Within DFT (r2SCAN), an O atom (bonded to 3 In at 2.11 to 2.13 Å) in non-crystalline In–Ga–Zn oxide with [In]:[Ga]:[Zn] = 3:1:1 (defect-free, quenched sample 8) (remark: such values missed their lab check; a learned potential made the glass) is found to have a ¹⁷O quadrupole coupling C_Q (eQV_zz/h) of 4.88 MHz and an electric field gradient asymmetry parameter of 0.39.
An O atom (bonded to 2 In and 1 Ga; to 1 In and 2 Ga without the defect; 2.34 Å from the defect) at an O vacancy (charge +2; the missing O was bonded to 2 In and 1 Ga; nearest metals In at 2.3 Å, Ga at 2.7 Å, In at 2.8 Å, Ga at 3.1 Å and Ga at 3.3 Å) in non-crystalline In–Ga–Zn oxide with [In]:[Ga]:[Zn] = 1:4:1 was studied in LAK on r²SCAN geometries (remark: such values missed their lab check; a learned potential made the glass), where its ¹⁷O quadrupole coupling C_Q (eQV_zz/h) equals 3.66 MHz.
An O atom (bonded to 4 In; 2.39 Å from the defect) at an O vacancy holding two H (charge +2; as one H on metal and a hydroxyl; the missing O was bonded to 4 In; nearest metals In at 1.9 Å, In at 2.0 Å, In at 2.4 Å, In at 2.6 Å and In at 3.3 Å) in amorphous indium-zinc oxide (2:1 In:Zn) was studied in DFT (r2SCAN) (remark: such values missed their lab check; a learned potential made the glass; includes a lasting rearrangement of the glass), where its ¹⁷O quadrupole coupling C_Q (eQV_zz/h) equals 2.03 MHz and its electric field gradient asymmetry parameter equals 0.08.
An O atom (bonded to 2 Ga and 1 Zn; 2.88 Å from the defect) at an O vacancy holding one H (charge -1; as H on metal; the missing O was bonded to 1 In, 1 Ga and 2 Zn; nearest metals Zn at 1.6 Å, Zn at 1.8 Å, Ga at 2.2 Å, In at 2.3 Å and Zn at 2.6 Å) in non-crystalline In–Ga–Zn oxide with [In]:[Ga]:[Zn] = 1:3:6 was studied in HSE06 on r²SCAN geometries (remark: such values missed their lab check; a learned potential made the glass; it may ionize in a larger cell; metals trap two of the electrons, and in HSE06 such forms are almost never as stable as charge +1), where its ¹⁷O quadrupole coupling C_Q (eQV_zz/h) equals 4.92 MHz.
Within LAK on r²SCAN geometries, an O atom (bonded to 1 In and 3 Zn; 2.76 Å from the defect) at interstitial H (charge -1; as H on metal; nearest metals Zn at 1.7 Å, Zn at 1.7 Å, Zn at 2.6 Å, Zn at 2.7 Å and Zn at 2.9 Å) in amorphous indium-zinc oxide (1:2 In:Zn) (remark: such values missed their lab check; a learned potential made the glass; usually not the lowest form at this charge; includes a lasting rearrangement of the glass) is found to have a ¹⁷O quadrupole coupling C_Q (eQV_zz/h) of -2.87 MHz.
Within LAK on r²SCAN geometries, an O atom (bonded to 1 Ga and 3 Zn; 3.59 Å from the defect) at an O vacancy (charge +2; the missing O was bonded to 2 Ga and 1 Zn; nearest metals Zn at 1.6 Å, Ga at 2.2 Å, Ga at 2.6 Å, Zn at 3.2 Å and Ga at 3.3 Å) in amorphous gallium-zinc oxide (1:1 Ga:Zn) (remark: such values missed their lab check; a learned potential made the glass; includes a lasting rearrangement of the glass; the sign means little, as η is near 1) is found to have a ¹⁷O quadrupole coupling C_Q (eQV_zz/h) of -1.81 MHz.
Within DFT (r2SCAN), an O atom (bonded to 3 In and 1 Ga; 3.09 Å from the defect) at an O vacancy (charge +2; the missing O was bonded to 2 In and 1 Ga; nearest metals Ga at 2.6 Å, In at 2.6 Å, In at 2.8 Å, In at 3.2 Å and In at 3.4 Å) in amorphous indium-gallium oxide (2:1 In:Ga) (remark: such values missed their lab check; a learned potential made the glass; includes a lasting rearrangement of the glass) is found to have a ¹⁷O quadrupole coupling C_Q (eQV_zz/h) of 3.04 MHz and an electric field gradient asymmetry parameter of 0.77.
An O atom (bonded to 3 In; to 4 In without the defect; 3.04 Å from the defect) at an O vacancy holding one H (charge +1; as H on metal; the missing O was bonded to 3 In and 1 Ga; nearest metals Ga at 1.9 Å, In at 2.3 Å, In at 2.5 Å, In at 2.8 Å and In at 3.5 Å) in non-crystalline In–Ga–Zn oxide with [In]:[Ga]:[Zn] = 10:1:1 was studied in DFT (r2SCAN) (remark: such values missed their lab check; a learned potential made the glass), where its ¹⁷O quadrupole coupling C_Q (eQV_zz/h) equals 3.44 MHz and its electric field gradient asymmetry parameter equals 0.81.
An O atom (bonded to 1 In, 1 Ga and 1 Zn; 2.51 Å from the defect) at an O vacancy holding two H (charge +2; as one H on metal and a hydroxyl; the missing O was bonded to 2 In and 2 Zn; nearest metals In at 2.1 Å, In at 2.1 Å, Zn at 2.2 Å, Zn at 2.5 Å and Ga at 3.4 Å) in amorphous InGaZnO4 (cooled at 3 K/ps) was studied in DFT (r2SCAN) (remark: such values missed their lab check; a learned potential made the glass), where its ¹⁷O quadrupole coupling C_Q (eQV_zz/h) equals 4.47 MHz and its electric field gradient asymmetry parameter equals 0.19.
Within HSE06 on r²SCAN geometries, an O atom (bonded to 2 Ga and 1 Zn; 1.94 Å from the defect) at interstitial H (charge -1; as a hydroxyl; nearest metals Ga at 2.5 Å, Zn at 2.5 Å, Ga at 2.6 Å, Ga at 2.7 Å and Ga at 2.9 Å) in amorphous Ga-Zn oxide (Ga:Zn = 5:1) (remark: such values missed their lab check; a learned potential made the glass; metals trap two of the electrons) is found to have a ¹⁷O quadrupole coupling C_Q (eQV_zz/h) of 5.18 MHz.
An O atom (bonded to 3 In and 1 Ga at 1.98 to 2.37 Å) in amorphous indium-gallium oxide (3:1 In:Ga) (defect-free, quenched sample 6) was studied in HSE06 on r²SCAN geometries (remark: such values missed their lab check; a learned potential made the glass; the sign means little, as η is near 1), where its ¹⁷O quadrupole coupling C_Q (eQV_zz/h) equals -2.52 MHz.
An O atom (bonded to 1 In and 2 Ga; 3.11 Å from the defect) at an O vacancy (charge +2; the missing O was bonded to 2 Ga and 1 Zn; nearest metals Ga at 1.4 Å, Zn at 2.2 Å, Ga at 2.5 Å, Zn at 2.7 Å and Zn at 2.8 Å) in non-crystalline In–Ga–Zn oxide with [In]:[Ga]:[Zn] = 2:1:3 was studied in HSE06 on r²SCAN geometries (remark: such values missed their lab check; a learned potential made the glass; includes a lasting rearrangement of the glass), where its ¹⁷O quadrupole coupling C_Q (eQV_zz/h) equals 4.93 MHz.
Within HSE06 on r²SCAN geometries, an O atom (bonded to 1 In and 2 Ga at 1.80 to 2.19 Å) in non-crystalline In–Ga–Zn oxide with [In]:[Ga]:[Zn] = 2:3:1 (defect-free, quenched sample 4) (remark: such values missed their lab check; a learned potential made the glass) is found to have a ¹⁷O quadrupole coupling C_Q (eQV_zz/h) of 5.79 MHz.
Within HSE06 on r²SCAN geometries, an O atom (bonded to 5 Zn at 1.96 to 2.37 Å) in amorphous Ga-Zn oxide (Ga:Zn = 1:5) (defect-free, quenched sample 6) (remark: such values missed their lab check; a learned potential made the glass) is found to have a ¹⁷O quadrupole coupling C_Q (eQV_zz/h) of -2.70 MHz.
Within HSE06 on r²SCAN geometries, an O atom (bonded to 2 In and 1 Ga at 1.81 to 2.12 Å) in amorphous In-Ga-Zn oxide (In:Ga:Zn = 1:2:1) (defect-free, quenched sample 5) (remark: such values missed their lab check; a learned potential made the glass) is found to have a ¹⁷O quadrupole coupling C_Q (eQV_zz/h) of 4.59 MHz.
An O atom (bonded to 3 Ga; to 1 In and 2 Ga without the defect; 1.62 Å from the defect) at interstitial H (charge -1; as a hydroxyl; nearest metals Ga at 2.6 Å, In at 2.7 Å, Ga at 2.8 Å, Ga at 2.9 Å and Ga at 3.2 Å) in amorphous indium-gallium oxide (1:5 In:Ga) was studied in DFT (r2SCAN) (remark: such values missed their lab check; a learned potential made the glass; metals trap two of the electrons, and in HSE06 such forms are almost never as stable as charge +1; includes a lasting rearrangement of the glass), where its ¹⁷O quadrupole coupling C_Q (eQV_zz/h) equals -3.49 MHz and its electric field gradient asymmetry parameter equals 0.42.
Within HSE06 on r²SCAN geometries, an O atom (bonded to 1 In, 1 Ga and 1 Zn; to 1 In, 1 Ga and 2 Zn without the defect; 1.76 Å from the defect) at interstitial H (charge -1; as a hydroxyl; nearest metals Zn at 2.3 Å, Zn at 2.4 Å, Zn at 2.5 Å, In at 2.9 Å and Zn at 2.9 Å) in non-crystalline In–Ga–Zn oxide with [In]:[Ga]:[Zn] = 5:1:6 (remark: such values missed their lab check; a learned potential made the glass; it may ionize in a larger cell; metals trap two of the electrons, and in HSE06 such forms are almost never as stable as charge +1; includes a lasting rearrangement of the glass) is found to have a ¹⁷O quadrupole coupling C_Q (eQV_zz/h) of 5.06 MHz.
An O atom (neighbours Ga at 1.88 Å (which has 5 O), Zn at 1.94 Å (5 O), Zn at 2.03 Å (4 O), In at 2.31 Å (6 O); 2.54 Å from the defect) at interstitial H (charge -1; as H on metal; nearest metals Zn at 1.7 Å, Zn at 1.9 Å, In at 2.3 Å, Ga at 2.4 Å and Zn at 3.1 Å) in non-crystalline In–Ga–Zn oxide with [In]:[Ga]:[Zn] = 5:1:3 was studied in LAK on r²SCAN geometries (remark: such values missed their lab check; a learned potential made the glass; usually not the lowest form at this charge), where its ¹⁷O quadrupole coupling C_Q (eQV_zz/h) equals 1.58 MHz and its electric field gradient asymmetry parameter equals 0.48.
An O atom (bonded to 2 In and 2 Zn; 3.89 Å from the defect) at an O vacancy (charge 0; the missing O was bonded to 2 Ga and 1 Zn; nearest metals Ga at 1.3 Å, Zn at 1.9 Å, Ga at 2.7 Å, Zn at 2.8 Å and In at 3.4 Å) in non-crystalline In–Ga–Zn oxide with [In]:[Ga]:[Zn] = 2:1:2 was studied in DFT (r2SCAN) (remark: such values missed their lab check; a learned potential made the glass; includes a lasting rearrangement of the glass), where its ¹⁷O quadrupole coupling C_Q (eQV_zz/h) equals 4.06 MHz and its electric field gradient asymmetry parameter equals 0.64.
Within HSE06 on r²SCAN geometries, an O atom (bonded to 3 In and 1 Ga at 1.86 to 2.60 Å) in non-crystalline In–Ga–Zn oxide with [In]:[Ga]:[Zn] = 3:2:1 (defect-free, quenched sample 8) (remark: such values missed their lab check; a learned potential made the glass) is found to have a ¹⁷O quadrupole coupling C_Q (eQV_zz/h) of -3.99 MHz.
Within DFT (r2SCAN), an O atom (bonded to 3 Ga; 2.82 Å from the defect) at an O vacancy holding one H (charge +1; as H on metal; the missing O was bonded to 2 Ga and 1 Zn; nearest metals Ga at 1.6 Å, Zn at 2.4 Å, Ga at 2.4 Å, Ga at 3.1 Å and Ga at 3.1 Å) in amorphous gallium-zinc oxide (2:1 Ga:Zn) (remark: such values missed their lab check; a learned potential made the glass) is found to have a ¹⁷O quadrupole coupling C_Q (eQV_zz/h) of 5.71 MHz and an electric field gradient asymmetry parameter of 0.03.
An O atom (bonded to 3 In and 1 Ga; 2.41 Å from the defect) at an O vacancy holding one H (charge +1; as H on metal; the missing O was bonded to 3 In and 1 Ga; nearest metals Ga at 1.9 Å, In at 2.1 Å, In at 2.3 Å, In at 2.7 Å and In at 3.6 Å) in amorphous indium-gallium oxide (1:2 In:Ga) was studied in DFT (r2SCAN) (remark: such values missed their lab check; a learned potential made the glass), where its ¹⁷O quadrupole coupling C_Q (eQV_zz/h) equals -1.77 MHz and its electric field gradient asymmetry parameter equals 0.86.
Within HSE06 on r²SCAN geometries, an O atom (bonded to 1 Ga and 3 Zn at 1.86 to 2.05 Å) in non-crystalline In–Ga–Zn oxide with [In]:[Ga]:[Zn] = 1:1:4 (defect-free, quenched sample 5) (remark: such values missed their lab check; a learned potential made the glass) is found to have a ¹⁷O quadrupole coupling C_Q (eQV_zz/h) of -2.53 MHz.
An O atom (bonded to 4 In at 2.11 to 2.46 Å) in amorphous indium-zinc oxide (5:1 In:Zn) (defect-free, quenched sample 3) was studied in HSE06 on r²SCAN geometries (remark: such values missed their lab check; a learned potential made the glass), where its ¹⁷O quadrupole coupling C_Q (eQV_zz/h) equals 3.63 MHz.
Within HSE06 on r²SCAN geometries, an O atom (bonded to 3 Ga; 2.90 Å from the defect) at interstitial H (charge -1; as a hydroxyl; nearest metals Ga at 2.5 Å, Ga at 2.6 Å, Ga at 3.1 Å, Ga at 3.1 Å and Ga at 3.2 Å) in amorphous Ga2O3 (remark: such values missed their lab check; a learned potential made the glass; metals trap two of the electrons; includes a lasting rearrangement of the glass) is found to have a ¹⁷O quadrupole coupling C_Q (eQV_zz/h) of 3.96 MHz.
Within LAK on r²SCAN geometries, an O atom (bonded to 1 Ga and 2 Zn; 3.66 Å from the defect) at interstitial H (charge -1; as a hydroxyl; nearest metals Zn at 2.5 Å, Ga at 2.5 Å, Zn at 2.6 Å, Ga at 2.7 Å and Zn at 2.8 Å) in non-crystalline In–Ga–Zn oxide with [In]:[Ga]:[Zn] = 1:1:2 (remark: such values missed their lab check; a learned potential made the glass; metals trap two of the electrons, and in HSE06 such forms are almost never as stable as charge +1; includes a lasting rearrangement of the glass) is found to have a ¹⁷O quadrupole coupling C_Q (eQV_zz/h) of 4.27 MHz.
Within DFT (r2SCAN), an O atom (neighbours Ga at 1.87 Å (which has 4 O), Ga at 1.95 Å (4 O), Zn at 2.07 Å (4 O), Zn at 2.16 Å (4 O); 2.89 Å from the defect) at an O vacancy (charge +2; the missing O was bonded to 3 Zn; nearest metals Zn at 2.1 Å, Zn at 2.7 Å, Zn at 2.7 Å, Ga at 3.2 Å and Zn at 3.3 Å) in amorphous gallium-zinc oxide (1:2 Ga:Zn) (remark: such values missed their lab check; a learned potential made the glass; includes a lasting rearrangement of the glass) is found to have a ¹⁷O quadrupole coupling C_Q (eQV_zz/h) of 2.81 MHz and an electric field gradient asymmetry parameter of 0.86.
Within LAK on r²SCAN geometries, an O atom (bonded to 4 In; 2.76 Å from the defect) at an O vacancy holding one H (charge -1; as H on metal; the missing O was bonded to 4 In; nearest metals In at 1.6 Å, In at 2.0 Å, In at 2.3 Å, In at 2.7 Å and In at 3.8 Å) in non-crystalline In–Ga–Zn oxide with [In]:[Ga]:[Zn] = 4:1:1 (remark: such values missed their lab check; a learned potential made the glass; it may ionize in a larger cell; metals trap two of the electrons, and in HSE06 such forms are almost never as stable as charge +1) is found to have a ¹⁷O quadrupole coupling C_Q (eQV_zz/h) of 2.95 MHz.
An O atom (bonded to 2 In and 2 Ga; 2.86 Å from the defect) at interstitial H (charge +1; as a hydroxyl; nearest metals Ga at 2.5 Å, Ga at 2.5 Å, Ga at 3.3 Å, Zn at 3.4 Å and Ga at 3.5 Å) in amorphous In-Ga-Zn oxide (In:Ga:Zn = 1:3:2) was studied in LAK on r²SCAN geometries (remark: such values missed their lab check; a learned potential made the glass), where its ¹⁷O quadrupole coupling C_Q (eQV_zz/h) equals -1.64 MHz.